O1 Pb2 Se1 (P-4m2) | LAK | electron effective mass 0.13 m_e